DFT results

monoclinic Ba2CrO4 (P21/c), T/K = 300 by r²SCAN+U -> frequency below which heat is carried in 100 nm grains (50%) 47 cm-1, frequency below which heat is carried in 100 nm grains (90%) 342 cm-1
tetragonal AgZn2BO4 (I-42m), T/K = 600 by r²SCAN -> frequency below which heat is carried in 100 nm grains (50%) 72 cm-1, frequency below which heat is carried in 100 nm grains (90%) 214 cm-1
SrInAsO (P63mc), at 300 K by r²SCAN -> frequency below which heat is carried in 100 nm grains (50%) 65 cm-1, frequency below which heat is carried in 100 nm grains (90%) 135 cm-1
trigonal SrCa2S3 (P-3m1), T/K = 600 by r²SCAN -> frequency below which heat is carried in 100 nm grains (50%) 105 cm-1, frequency below which heat is carried in 100 nm grains (90%) 200 cm-1
orthorhombic La3SbO4Cl4 (Pmm2), T/K = 300 by r²SCAN -> frequency below which heat is carried in 100 nm grains (50%) 73 cm-1, frequency below which heat is carried in 100 nm grains (90%) 359 cm-1
orthorhombic La2Te2S (Cmc21), T/K = 600 by r²SCAN+rVV10 -> frequency below which heat is carried in 100 nm grains (50%) 44 cm-1, frequency below which heat is carried in 100 nm grains (90%) 99 cm-1
monoclinic Tm(SeO3)F (P21/c), T/K = 300 by r²SCAN -> frequency below which heat is carried in 100 nm grains (50%) 57 cm-1, frequency below which heat is carried in 100 nm grains (90%) 224 cm-1
K5Hf2F13 (C2/m), at 300 K by r²SCAN -> frequency below which heat is carried in 100 nm grains (50%) 39 cm-1, frequency below which heat is carried in 100 nm grains (90%) 209 cm-1